First-principles data

When MgZn2MoN4 (space group I-42m) is calculated with r²SCAN, the largest shear thickness coupling k2 is 1.5 %, the largest clamped film e31f is 0.57 C/m² and the largest harvesting figure is 2.4 GPa. When Ba3SrN2F2 (space group Cm) is calculated with r²SCAN, the largest shear thickness coupling k2 is 26.9 %, the largest clamped film e31f is 2.03 C/m² and the largest harvesting figure is 9.6 GPa. When Mg2InVN4 (space group Pmn21) is calculated with r²SCAN, the largest shear thickness coupling k2 is 6.1 %, the largest clamped film e31f is 1.06 C/m² and the largest harvesting figure is 9.2 GPa. When Al₂ZnSe₂S₂ (space group No. 5) is calculated with r²SCAN, the largest shear thickness coupling k2 is 0.6 %, the largest clamped film e31f is 0.15 C/m² and the largest harvesting figure is 0.31 GPa. We ran r²SCAN on Cr₂ZnO₇ (space group No. 4) and found that its largest shear thickness coupling k2 is 8.7 %, its largest clamped film e31f is 0.32 C/m² and its largest harvesting figure is 2.3 GPa. When half-Heusler ScPdBi (space group F-43m) is calculated with r²SCAN, the largest shear thickness coupling k2 is 0.2 %, the largest clamped film e31f is 0.17 C/m² and the largest harvesting figure is 0.13 GPa. We ran r²SCAN on BaGeB₂Se₆ (space group No. 1) and found that its largest shear thickness coupling k2 is 8.0 %, its largest clamped film e31f is 0.65 C/m² and its largest harvesting figure is 4.0 GPa. When Ga₂SrO₄ (space group No. 4) is calculated with r²SCAN, the largest shear thickness coupling k2 is 6.7 %, the largest clamped film e31f is 0.66 C/m² and the largest harvesting figure is 4.7 GPa. We ran r²SCAN on RbGe₃TaO₉ (space group No. 188) and found that its largest shear thickness coupling k2 is 0.0 %, its largest clamped film e31f is 0.02 C/m² and its largest harvesting figure is 0.01 GPa. We ran r²SCAN on BiBa₂O₄ (space group No. 5) and found that its largest shear thickness coupling k2 is 0.1 %, its largest clamped film e31f is 0.14 C/m² and its largest harvesting figure is 0.1 GPa. When WSe2 (space group P63mc) is calculated with r²SCAN+rVV10 and r²SCAN, the largest shear thickness coupling k2 is 0.0 %, the largest clamped film e31f is 0.01 C/m² and the largest harvesting figure is 0 GPa. We ran r²SCAN on Sn₂Ca₃Sr (space group No. 26) and found that its largest shear thickness coupling k2 is 0.5 %, its largest clamped film e31f is 0.22 C/m² and its largest harvesting figure is 0.21 GPa. When SrGeS₂ (space group No. 6) is calculated with r²SCAN, the largest shear thickness coupling k2 is 3.3 %, the largest clamped film e31f is 0.51 C/m² and the largest harvesting figure is 2.5 GPa. We ran r²SCAN on 2H-SiC (space group No. 186) and found that its largest shear thickness coupling k2 is 0.1 %, its largest clamped film e31f is 0.16 C/m² and its largest harvesting figure is 0.3 GPa. When Nb₃Sb₂Te₅ (space group No. 217) is calculated with r²SCAN, the largest shear thickness coupling k2 is 0.0 %, the largest clamped film e31f is 0.05 C/m² and the largest harvesting figure is 0 GPa. We ran r²SCAN+rVV10 and r²SCAN on GaInZnTe₂Se₂ (space group No. 5) and found that its largest shear thickness coupling k2 is 1.0 %, its largest clamped film e31f is 0.16 C/m² and its largest harvesting figure is 0.28 GPa. We ran r²SCAN on tetragonal Ru₂Si₃ and found that its largest shear thickness coupling k2 is 4.8 %, its largest clamped film e31f is 3.83 C/m² and its largest harvesting figure is 12.5 GPa. When Sm3MnGaS7 (space group P63) is calculated with r²SCAN and HSE06, the largest shear thickness coupling k2 is 10.0 %, the largest clamped film e31f is 0.85 C/m² and the largest harvesting figure is 4.0 GPa. We ran r²SCAN+U and HSE06 on MnBa₂Ge₂O₇ (space group No. 113) and found that its largest shear thickness coupling k2 is 0.3 %, its largest clamped film e31f is 0.10 C/m² and its largest harvesting figure is 0.14 GPa. When GaScCa₂S₅ (space group No. 36) is calculated with r²SCAN, the largest shear thickness coupling k2 is 1.7 %, the largest clamped film e31f is 0.16 C/m² and the largest harvesting figure is 0.18 GPa. When Cu4FeGe2S7 (space group C2) is calculated with r²SCAN and PBEsol+U, the largest shear thickness coupling k2 is 0.0 %, the largest clamped film e31f is 0.05 C/m² and the largest harvesting figure is 0.02 GPa. When Na3MoO3N (space group Pmn21) is calculated with r²SCAN, the largest shear thickness coupling k2 is 26.0 %, the largest clamped film e31f is 0.84 C/m² and the largest harvesting figure is 11.6 GPa. When La3Cu3Bi4 (space group I-43d) is calculated with r²SCAN+rVV10 and r²SCAN, the largest shear thickness coupling k2 is 0.9 %, the largest clamped film e31f is 0.36 C/m² and the largest harvesting figure is 0.5 GPa. When In₄HgP₄S (space group No. 160) is calculated with r²SCAN+rVV10 and r²SCAN, the largest shear thickness coupling k2 is 0.3 %, the largest clamped film e31f is 0.16 C/m² and the largest harvesting figure is 0.2 GPa.